Ta2Pb (space group I4/mmm) / DFT-HSE06 / formation energy 0.2 eV/atom
Ge7Si3 (space group R3m) / GFN1-xTB (tight binding) / lowest optical phonon at the zone centre (negative if imaginary) 42.70 cm⁻¹
Ni2AgSb (space group Fm-3m) / MACE-MPA-0 (machine-learned potential) (remark: without LO-TO splitting) / highest zone-center phonon frequency 147 cm-1
Cd5SeTe4 (space group I-4m2) / PET-OMat-S (machine-learned potential) / bulk modulus 36 GPa
1T-TiTe2 (space group P-3m1) / DFT-r2SCAN / density of states within about 0.2 eV of the Fermi level 0.423 states/eV per atom / mean Fermi velocity 4.001 10⁵ m/s
Ba3Mg3AsP2H3 (space group R3) / PBE0 / theoretical smallest direct gap 3.661 eV
Ni2SnPbO6 (space group R3) / r²SCAN+rVV10 / largest spin moment on one atom 1.681 μB
Ge2BiGaTe5 (space group Cm) / DFT (LDA) (remark: doubtful: it includes the strain energy of another functional's geometry) / formation energy 0.0 eV/atom